- KSnFI2 in P21/m, atomically thin sheet, 1 layer thick: HSE06+D3 calculated electronic band gap 3.42 eV
- Be2Zr in P6/mmm: HISS calculated electronic band gap 0.00 eV
- AlB2-type ZrB2, (10-11) facet, 12.9 Å thick film: WC calculated electronic band gap 0.00 eV
- ordered Sr0.75Ca0.25S in Cmmm: HSE06 calculated electronic band gap 3.43 eV